Computed values

Co3Mn3Ti2O16 in Cm | r²SCAN+U | nearest neighbours (Co–O) 1.85 Å | nearest neighbours (Ti–O) 1.87 Å | nearest neighbours (Mn–O) 1.88 Å